[r2SCAN meta-GGA] Mg5ZnSe3Te3 (space group P3m1), +1.5% biaxial strain in the (11-20) plane: hole mass (harmonic mean over directions) = 0.390 m_e, energy relative to the unstrained cell = 2.924 meV/atom, mean in-plane stress, positive in tension = 1.102 GPa